Formula	Symmetry	System	Theory	Result	expt.
B6Mo2Sc	R-3m	-	isotropic Eliashberg theory in r2SCAN	isotropic Eliashberg T_c (r2SCAN) 7.1 K	-
NiAs-type PtSb	P6_3/mmc	-	r²SCAN	bulk resistivity at room temperature 18.3 micro-ohm cm	-
MoNiSi	Pnma	-	r²SCAN	width of the photon-energy interval showing hyperbolic behaviour 0.00 eV; CIELAB chroma 4; L* 78; CIELAB a* -1; CIELAB yellow-blue coordinate b* 4; lowest plasma energy E_p over electric-field directions 1.66 eV	-
MgN6	P-3m1	-	r2SCAN, of the electrons alone, at long wavelengths	optical birefringence 0.384; index of refraction (n) 1.590	-
LiMg2Pt2	Immm	-	PBEsol, harmonic	lowest non-acoustic phonon frequency at Γ using the PBEsol functional (negative values denote imaginary modes) 75 cm⁻¹; ω_max(Γ) (PBEsol, no NAC) 542 cm⁻¹; lowest cell-doubling zone-boundary phonon frequency from PBEsol (imaginary frequencies given as negative) 15 cm⁻¹; most negative imaginary-mode wavenumber calculated with the PBEsol functional (0 if none) 0 cm⁻¹; maximum phonon frequency (PBEsol) 551 cm⁻¹; ⟨ω_ph⟩ from PBEsol 203 cm⁻¹	-
Mg4O5Zn	I4/mmm	-	HSE	computed min. direct gap 5.48 eV	-
Cl4LiSc	P2/m	-	r2SCAN+rVV10 with independent particles and HSE06's gap, where absorption reaches 1 per μm	photon energy at α = 1 × 10⁴ cm⁻¹ 4.64 eV	-
GeP4Si5	C2/m	-	HSE	computed band-gap energy 1.44 eV	-
Cu3KTe2	C2/m	-	the Wannier-Mott model (on r2SCAN's masses and permittivity)	Wannier-Mott exciton radius 35.5 Å; Wannier-Mott exciton binding energy 0.024 eV	-
Ba2GaGe3	P-6m2	-	r²SCAN	crystallographic density D_x 5.56 g/cc; energy above the convex hull of competing phases 49 meV per atom; cohesive energy per atom 3.68 eV per atom; DOS at the Fermi level 0.40 per eV per atom	-
CdCs2F6Sn	Fm-3m	-	HSE	computed min. direct gap 4.67 eV	-
BeCu2S4Si	I-42m	-	r2SCAN, at 300 K with vibrations	mean atomic volume at T = 300 K (r²SCAN, lattice vibrations included) 16.80 Å³/atom	-
Na2Nb2TeS3	Pm	temperature: 300	Boltzmann equation in PET-MAD, on a structure that the potential relaxed and DFT didn't	wave-like tunneling fraction of κ_L at 300 K from the Boltzmann transport equation with a machine learning potential 2 %; 4ph share of the total scattering rate of heat-carrying phonons at 300 K (phonon BTE with an ML potential) 8 %; MFP below which phonons contribute 50% of κ_lat at 300 K (ML potential, BTE) 33.7 nm	-
CaN2	I4/mmm	-	r2SCAN+rVV10	average volume per atom 12.7 Å³/atom	-
HfLi2O3	C2/m	-	r2SCAN+rVV10	E_f -3.01 eV per atom	HfLi2O3 (monoclinic, C2/c): formation enthalpy = -1774 kJ/mol (298 K)
TiWSb2O8	P1	-	an optimally tuned hybrid with spin-orbit coupling	computed band-gap energy 3.44 eV	-